According to GGA-PBEsol, TaNb5P6 in R3 has a volume per atom of 19 Å3/atom.
At the GGA-PBEsol level, Ga4Hf5 in P63/mcm (remark: without LO-TO splitting) shows a highest optical phonon frequency at Γ of 237 cm⁻¹.